r2SCAN run on rhombohedral Sc3Ni4Zn (R-3m, no. 166) finished: unscreened Drude plasma energy = 5.23 eV, smallest principal Drude plasma energy ħω_p = 5.15 eV, ħω of the lowest plasmon = 13.74 eV, LSPR quality factor −ε′/ε″ (λ = 633 nm) = 0.21, α_s (opaque sample) = 39 %, visible transmittance T_vis at a film thickness of 10 nm = 41 %
r2SCAN run on BiNbSe2 (R-3m) finished: unscreened Drude plasma energy = 4.83 eV, smallest principal Drude plasma energy ħω_p = 2.64 eV, ħω of the lowest plasmon = 7.58 eV, LSPR quality factor −ε′/ε″ (λ = 633 nm) = 0.51, α_s (opaque sample) = 37 %, visible transmittance T_vis at a film thickness of 10 nm = 39 %
r2SCAN run on monoclinic AgNiS4 (P2/c, no. 13) finished: unscreened Drude plasma energy = 2.32 eV, smallest principal Drude plasma energy ħω_p = 1.67 eV, ħω of the lowest plasmon = 18.91 eV, α_s (opaque sample) = 66 %, visible transmittance T_vis at a film thickness of 10 nm = 48 %, spectral width of the hyperbolic regime = 0.00 eV
r²SCAN+rVV10 run on orthorhombic BaSn2Bi3 (Pmmn, no. 59) finished: unscreened Drude plasma energy = 3.44 eV, smallest principal Drude plasma energy ħω_p = 1.40 eV, ħω of the lowest plasmon = 11.05 eV, LSPR quality factor −ε′/ε″ (λ = 633 nm) = 0.03, α_s (opaque sample) = 41 %, visible transmittance T_vis at a film thickness of 10 nm = 22 %
r2SCAN run on tetragonal Ni2RhInB (P4/mmm, no. 123) finished: unscreened Drude plasma energy = 4.11 eV, smallest principal Drude plasma energy ħω_p = 3.70 eV, ħω of the lowest plasmon = 15.13 eV, LSPR quality factor −ε′/ε″ (λ = 633 nm) = 0.06, α_s (opaque sample) = 46 %, visible transmittance T_vis at a film thickness of 10 nm = 31 %
r2SCAN run on monoclinic LaCuAg2 (C2/c, no. 15) finished: unscreened Drude plasma energy = 3.25 eV, smallest principal Drude plasma energy ħω_p = 2.80 eV, ħω of the lowest plasmon = 10.03 eV, LSPR quality factor −ε′/ε″ (λ = 633 nm) = 0.08, α_s (opaque sample) = 44 %, visible transmittance T_vis at a film thickness of 10 nm = 31 %
r2SCAN run on hexagonal ScZnGa (P6_3mc, no. 186) finished: unscreened Drude plasma energy = 2.47 eV, smallest principal Drude plasma energy ħω_p = 1.64 eV, ħω of the lowest plasmon = 14.19 eV, LSPR quality factor −ε′/ε″ (λ = 633 nm) = 0.19, α_s (opaque sample) = 45 %, visible transmittance T_vis at a film thickness of 10 nm = 27 %
r2SCAN run on tetragonal Y4Pd3Ga16 (P4/mmm, no. 123) finished: unscreened Drude plasma energy = 3.69 eV, smallest principal Drude plasma energy ħω_p = 2.45 eV, ħω of the lowest plasmon = 14.18 eV, LSPR quality factor −ε′/ε″ (λ = 633 nm) = 0.15, α_s (opaque sample) = 36 %, visible transmittance T_vis at a film thickness of 10 nm = 15 %
r2SCAN run on YAg3 (Pmmn) finished: unscreened Drude plasma energy = 4.53 eV, smallest principal Drude plasma energy ħω_p = 3.81 eV, ħω of the lowest plasmon = 10.17 eV, LSPR quality factor −ε′/ε″ (λ = 633 nm) = 0.47, α_s (opaque sample) = 36 %, visible transmittance T_vis at a film thickness of 10 nm = 37 %
r2SCAN run on orthorhombic CaGa2Al (Pnma, no. 62) finished: unscreened Drude plasma energy = 3.48 eV, smallest principal Drude plasma energy ħω_p = 1.98 eV, ħω of the lowest plasmon = 13.15 eV, α_s (opaque sample) = 45 %, visible transmittance T_vis at a film thickness of 10 nm = 17 %, spectral width of the hyperbolic regime = 0.19 eV
r2SCAN run on La3RhAg2In3 (P-62m) finished: unscreened Drude plasma energy = 3.18 eV, smallest principal Drude plasma energy ħω_p = 3.08 eV, ħω of the lowest plasmon = 11.80 eV, LSPR quality factor −ε′/ε″ (λ = 633 nm) = 0.07, α_s (opaque sample) = 44 %, visible transmittance T_vis at a film thickness of 10 nm = 26 %
r2SCAN run on tetragonal AgAu4Zn3 (P4/mmm, no. 123) finished: unscreened Drude plasma energy = 8.56 eV, smallest principal Drude plasma energy ħω_p = 8.20 eV, LSPR quality factor −ε′/ε″ (λ = 633 nm) = 1.9, α_s (opaque sample) = 17 %, visible transmittance T_vis at a film thickness of 10 nm = 37 %, spectral width of the hyperbolic regime = 0.00 eV
r²SCAN+rVV10 run on monoclinic CaIn2Bi3 (C2/c, no. 15) finished: unscreened Drude plasma energy = 4.69 eV, smallest principal Drude plasma energy ħω_p = 4.45 eV, ħω of the lowest plasmon = 12.97 eV, LSPR quality factor −ε′/ε″ (λ = 633 nm) = 0.91, α_s (opaque sample) = 24 %, visible transmittance T_vis at a film thickness of 10 nm = 19 %
r2SCAN run on orthorhombic Ag2Ga3Sn (Cmcm, no. 63) finished: unscreened Drude plasma energy = 6.12 eV, smallest principal Drude plasma energy ħω_p = 5.29 eV, ħω of the lowest plasmon = 12.68 eV, LSPR quality factor −ε′/ε″ (λ = 633 nm) = 1.1, α_s (opaque sample) = 19 %, visible transmittance T_vis at a film thickness of 10 nm = 14 %
r2SCAN run on Y2HfAlN (P4/mmm) finished: unscreened Drude plasma energy = 4.00 eV, smallest principal Drude plasma energy ħω_p = 3.64 eV, ħω of the lowest plasmon = 0.85 eV, transparency window width above the plasmon energy = 0.00 eV, α_s (opaque sample) = 49 %, visible transmittance T_vis at a film thickness of 10 nm = 19 %
r2SCAN run on NiInSb (F-43m) finished: unscreened Drude plasma energy = 5.08 eV, ħω of the lowest plasmon = 14.41 eV, α_s (opaque sample) = 43 %, visible transmittance T_vis at a film thickness of 10 nm = 15 %, interband ε_2 averaged over 800–2500 nm = 16